Simulation summary

With GGA-PBEsol, we obtain for hexagonal HfN (P6_3/mmc, hexagonal) ((0001) in-plane biaxial strain of +1.5%) a computed E_g of 0.0 eV. Experiment gives unstrained HfN (Fm-3m) a band gap of 0 eV (a metal, no gap). Calculations on trigonal Cd3ZnSe2Te2 (P3m1, trigonal) (uniaxial [0001] strain of -3%) with HSE06@PBE yield a computed E_g of 0.8 eV. With LDA, we obtain for orthorhombic AgInCuSn (Pmn2_1, orthorhombic) (shear strain of +1.2% between the [100] and [010] directions) a computed E_g of 0.0 eV. Calculations on rhombohedral SrIn2HfO6 (R32, rhombohedral) (P = 12 GPa) with HSE06@PBE yield a computed E_g of 4.2 eV. With PBE+SOC, we obtain for rhombohedral Al2PAs (R-3m, rhombohedral) a computed E_g of 0.0 eV. Calculations on hexagonal CoBC (P-6m2, hexagonal) with r²SCAN yield a computed E_g of 0.0 eV. With r²SCAN, we obtain for monoclinic Zn2SSe (Cm, monoclinic) a computed E_g of 2.2 eV. Calculations on cubic SrHfO3 (uniaxial [110] strain of +0.8%) with GGA-PBE yield a computed E_g of 3.7 eV. When unstrained SrHfO3 (cubic perovskite, Pm-3m) is measured, the band gap is 6.1 eV. Calculations on hexagonal TaCr5N6 (P-6m2, hexagonal) with GGA-PBEsol yield a computed E_g of 0.0 eV. With mBJ, we obtain for Zn2SiGeP4 (Pc) (+2.4% biaxial strain in the (010) plane) a computed E_g of 1.6 eV. Calculations on tetragonal Hf3TiO8 (P-4m2, tetragonal) (using the Hf3ZrO8 cell parameters) with GW (G0W0@PBE) yield a computed E_g of 3.8 eV. Calculations on tetragonal SrMgSe2 (P4/mmm, tetragonal) with GW (G0W0@PBE) yield a computed E_g of 1.7 eV. Calculations on Li2BrCl (P4/mmm) with GGA-PBEsol yield a computed E_g of 5.6 eV. With HSE06@PBE, we obtain for orthorhombic KLiTa2O6 (Pmm2, orthorhombic) a computed E_g of 4.0 eV. Calculations on trigonal Cd2SeTe (P3m1, trigonal) (P = 4 GPa) with GW (G0W0@PBE) yield a computed E_g of 1.0 eV. With GGA-PBEsol, we obtain for rhombohedral Nb2CN (R-3m, rhombohedral) ((10-10) in-plane biaxial strain of +0.5%) a computed E_g of 0.0 eV.